First-principles data

With DFT (r2SCAN), we obtain for S substituting for Br in RbZn2BO3Br2 [R32] (1 in 8) a net magnetic moment of the simulation cell (spin only) of 1 Bohr magnetons and a maximum atom-resolved spin moment of 0.577 Bohr magnetons.

Calculations on a Ni₆SnTe₂(100) slab [I4mm, no. 107] (7.5 Å film) with mBEEF (remark: doubtful: it includes the strain energy of another functional's geometry) yield an E_surf of 1.13 J/m^2.

With rev-vdW-DF2, we obtain for Li4BaAs2 [R-3m] a computed bandgap of 0.63 eV.

With hybrid DFT (HSE06), we obtain for a Ga₃N₂P(100) slab [C2, no. 5] (5.1 Å film) a CBM depth below vacuum of 4.07 eV.

With DFT (r2SCAN), we obtain for an O dopant on a F site in CsReF₆ [R3̄, no. 148] (1 in 18) a net magnetic moment of the simulation cell (spin only) of 5 Bohr magnetons and a maximum atom-resolved spin moment of 1.648 Bohr magnetons.

With DFT-PBEsol, we obtain for the (001) surface of V4SiSe8 [F-43m] (5.0 Å film) a magnetic moment per atom of 0.16 Bohr magnetons per atom.

Calculations on Y₃NbRu₄ [P4/mmm, no. 123] with BEEF-vdW yield an average DOS within approximately ±0.4 eV of the Fermi level of 0.567 states/eV per atom.

Calculations on a F dopant on an O site (site 4 of 8) in HfTa₂TiO₈ [Cm, no. 8] (1 in 24) with hybrid DFT (HSE06) yield an average DOS within approximately ±0.4 eV of the Fermi level of 0.070 states/eV per atom.